Calculated properties

Crystal	System	Functional	Remark	Substitution energy E$_{sub}$ [eV]
2H beta-GaSe	nickel-on-gallium substitution, 1 in every 16 substituted	r2SCAN+rVV10	doubtful: the run may have ended in a false, metastable or unconverged electronic or spin state	1.89
Th$_{2}$S$_{2}$SeH$_{2}$	arsenic-on-selenium substitution in a sheet, 1 in every 4 substituted	optB86b-vdW	doubtful: it includes the strain energy of another functional's geometry	2.58